1. O3(ads) → O2(ads) + O(ads) on Rh(111) at an O precoverage of 9.9 nm⁻², simulation cell of 1.01 nm² in the surface plane: optB88-vdW//rev-vdW-DF2 (remark: not checked against measurements; the layer rearranges into a higher form than its reference, and a lower one may exist; it may split as it lands; the search may have missed a lower arrangement of the layer) reaction energy (each species adsorbed separately) -1.50 eV
2. the reaction Si3H8* → SiH3SiHSiH3* + H* on Co/Si-terminated CoSi(100) precovered with 1.9 (EtCp) per nm², 1.56 nm² cell: RPBE//rev-vdW-DF2 (remark: not checked against measurements; it may split as it lands) reaction energy (each species adsorbed separately) -0.29 eV
3. SiH3SiH* dissociation into SiH3* and SiH* on the Co/Si-terminated CoSi2(110) surface: r2SCAN+rVV10//rev-vdW-DF2 (remark: not checked against measurements) reaction energy (each species adsorbed separately) -0.38 eV
4. Al(Me-amd)(CH3)2(ads) → Al(CH3)2(ads) + Me-amd(ads) on Co(0001), Me-amd: N,N'-dimethylacetamidinate: rev-vdW-DF2 (remark: this method puts whole depositions too far uphill) reaction energy (each species adsorbed separately) 0.31 eV
5. the reaction Al(acac)I2* → Al(acac)I* + I* on Al/Ir-terminated IrAl(110), acac: acetylacetonate: RPBE//rev-vdW-DF2 (remark: this method puts whole depositions too far uphill) reaction energy (each species adsorbed separately) -0.77 eV
6. reaction Zr(CH3CH(CH2)CH3)CpCl2* → Zr(CH3C(CH2)CH3)CpCl2* + H* on Al-terminated D023-ZrAl3(110): optB88-vdW//rev-vdW-DF2 (remark: this method puts whole depositions too far uphill; a bond is so stretched that an adsorbate may be little more than its pieces) reaction energy (each species adsorbed separately) 0.21 eV
7. *CH3CHCH → *CH2CHCH + *H on Ni2Al3(10-11) (Al-terminated): RPBE//rev-vdW-DF2 (remark: not checked against measurements) reaction energy (each species adsorbed separately) -0.40 eV
8. H loss from adsorbed CHCCHCC to give CCCHCC* and H* on the Al/Co termination of CoAl(110) after preadsorption of 5.5 AlCl/nm², simulation cell of 0.91 nm² in the surface plane: optB88-vdW//rev-vdW-DF2 (remark: not checked against measurements; an adsorbed state may be short-lived) reaction energy (each species adsorbed separately) -0.09 eV
9. otherwise uncovered silicon (001) surface with 2×1 periodicity, reaction SiHCl2* → SiHCl* + Cl* (decomposition of an adsorbed fragment; the group's Cl moves to a surface Si atom that is three or more bonds from its site, and its Si atom bonds to a surface Si atom that is two bonds from its site) at the two atoms of one dimer (Si-SiHCl2 and Si-H), 2.36 nm² slab cell: rev-vdW-DF2//r2SCAN+rVV10 (remark: not checked against measurements; the reference surface relaxed to a lower form) reaction energy (to the product, at the best site found) -0.70 eV
10. reaction NH* → H* + N* on Al/Ni-terminated NiAl(110) precovered with 7.5 Al(CH3) per nm², simulation cell of 0.94 nm² in the surface plane: RPBE//rev-vdW-DF2 (remark: not checked against measurements; an adsorbed state may be short-lived) reaction energy (each species adsorbed separately) 0.81 eV
11. adsorbate-free β-Ga2O3(010), etch step HBr(g) → Br (on 2 Ga) + H (on 1 O) (HBr splitting its H-Br bond, starting over Ga and O), periodic slab with a lateral area of 1.37 nm²: rev-vdW-DF2//r2SCAN+rVV10 (remark: not checked against measurements; the surface is metastable, as it has a lower form) reaction energy (from the separated reactants to the product) -2.54 eV, energy of the same dissociation (from the separated reactants to its lowest product found, which may be bonded otherwise than in the equation) -2.63 eV
12. amorphous SiOCN with 11% H (modelled as Si40O40N18C10H14), reaction Si-C + HCl → Si-Cl + H-C of one molecule with one Si-C bond, at one 1.98 Å bond picked for a low transition state, with the attacked Si bonded to 3 O and 1 C, and the leaving C to 2 H and 2 Si at angles of 101°, 102° and 140° to the bond: r2SCAN on r2SCAN+rVV10 geometries (remark: the same calculation in r2SCAN+rVV10 missed its lab check on reaction energies; the glass is a bond-switching model; includes a lasting rearrangement of the glass) reaction energy (from the free gas and the empty glass, negative if favourable) -2.49 eV
13. otherwise H-covered Ge(001) with a (2×1) reconstruction, reaction Br* + H* → HBr(g) (recombinative desorption) at facing atoms of two dimer rows (Ge-Br and Sn-H), 2.56 nm² slab cell: r2SCAN+rVV10 (remark: not checked against measurements; a state with two lone dangling bonds may have a lower, spin-polarized form) reaction energy (to the separated products) 2.24 eV
14. reaction Ir(EtCp)(chd)* + H* → Ir(chd)* + EtCpH* on Ir(211), EtCpH: 1-ethylcyclopentadiene, chd: 1,3-cyclohexadiene: r2SCAN+rVV10//rev-vdW-DF2 (remark: this method puts whole depositions too far uphill; an adsorbate's ring lies on the surface, and has nearly left its metal) reaction energy (each species adsorbed separately) -1.08 eV
15. Si0.5Ge0.5(100)-2×1 capped with one Cl per dimer atom, etch step (*Si)GeCl3 + H(g) → *Si• + GeHCl3(g) (H• breaking the last Ge-Si back bond, from the Ge side; once the site has reacted with 2 Cl2), starting geometry around one Ge atom: Ge-Cl bonds of 2.17, 2.17 and 2.17 Å, Ge-Si bond of 2.52 Å, in a cell of 1.22 nm²: r2SCAN+rVV10 (remark: not checked against measurements; includes the strain of a crowded layer; one random arrangement of the alloy; other bonds change too) reaction energy (from the separated reactants to the separated products) -3.05 eV
16. ZnSnO3 in the amorphous state, reaction Zn-O + HCl → Zn-Cl + H-O of one molecule with one Zn-O bond, arithmetic mean across 2 typical bonds: rev-vdW-DF2 on r2SCAN+rVV10 geometries (remark: the same calculation in r2SCAN+rVV10 missed its lab check on reaction energies; a learned potential made the glass; the search is unsure in glasses with a metal; many such bonds gave no path; at some sites the attacked bond doesn't fully break; at some sites the energy may include a settling of the glass) reaction energy (from the free gas and the empty glass, negative if favourable) 1.05 eV
17. reaction Ti(CH3)Cl* → Ti(CH3)* + Cl* on Al-terminated Al3Ti(110) precovered with 5.7 Al(CH3) per nm², simulation cell of 1.4 nm² in the surface plane: optB88-vdW//rev-vdW-DF2 (remark: this method puts whole depositions too far uphill; an adsorbed state may be short-lived; the layer has a lower arrangement that the search missed; the search may have missed a lower arrangement of the layer) reaction energy (each species adsorbed separately) 0.16 eV
18. the reaction TiCpCl3* + Si* → TiCpCl2* + SiCl* on Si/Ti-terminated C54-TiSi2(131) (axes a < b < c): optB88-vdW//rev-vdW-DF2 (remark: this method puts whole depositions too far uphill) reaction energy (each species adsorbed separately) -0.46 eV
19. GaN(0001) with three F for every four top Ga atoms, ligand transfer F* + SiCl2(CH3)2 → Cl* + SiFCl(CH3)2, which hands Cl to a top Ga atom (originally bonded to 3 N and 3 F), lateral cell area of 1.40 nm²: HSE06-D3(BJ)//r2SCAN+rVV10 (remark: not checked against measurements; the polar slab has an unscreened field) reaction energy (from the separated reactants to the separated products, in the surface's lowest form found) -1.02 eV
20. amorphous SiO2 with a surface OH density of 4.1 nm⁻², reaction O-H* + O-Si(OH)3* → (O)2Si(OH)2* + H2O (condensation; following O-H* + SiCl4 → O-SiCl3* + HCl and then O-SiCl3* + H2O → O-SiCl2(OH)* + HCl and then O-SiCl2(OH)* + H2O → O-SiCl(OH)2* + HCl and then O-SiCl(OH)2* + H2O → O-Si(OH)3* + HCl; the grafted Si is bonded to one O of the surface), periodic cell with a 1.45 nm² cross section: HSE06-D3(BJ)//r2SCAN+rVV10 with a CCSD(T) cluster correction (remark: not checked against measurements; one patch of a glass that a learned potential made) reaction energy (to the separated products) 0.69 eV, reaction energy (to the adsorbed products, before desorption) 0.22 eV, desorption energy of the gaseous product 0.46 eV
21. the reaction CH3CH2I* → C2H5* + I* on Mo(110) precovered with 5.3 Br per nm², 1.12 nm² cell: rev-vdW-DF2 (remark: not checked against measurements; the layer rearranges into a higher form than its reference, and a lower one may exist) reaction energy (each species adsorbed separately) -1.27 eV
22. formation of 2 H* from surface-bound H2 on the (0001) facet of Ru with CO already adsorbed at an areal density of 5.9 nm⁻², simulation cell of 1.02 nm² in the surface plane: rev-vdW-DF2 (remark: not checked against measurements) reaction energy (each species adsorbed separately) -0.71 eV
23. splitting of adsorbed SiBr3Cl into adsorbed SiBr3 and one chlorine adatom on the silicon-terminated (10-11) plane of hexagonal MoSi2: rev-vdW-DF2 (remark: not checked against measurements; the surface itself rearranges) reaction energy (each species adsorbed separately) -0.95 eV
24. InGaZnO4 in the amorphous state, reaction Ga-O + HBr → Ga-Br + H-O of one molecule with one Ga-O bond, at one 1.87 Å bond between the attacked Ga (bonded to 5 O) and the leaving O (bonded to 2 Ga and 1 Zn, at 115° and 123° to the bond), selected for its low transition state: rev-vdW-DF2 on r2SCAN+rVV10 geometries (remark: the same calculation in r2SCAN+rVV10 missed its lab check on reaction energies; a learned potential made the glass; other bonds change too; the search is unsure in glasses with a metal; the molecule falls apart with no barrier; the attacked bond doesn't fully break; includes a lasting rearrangement of the glass) reaction energy (from the free gas and the empty glass, negative if favourable) 0.00 eV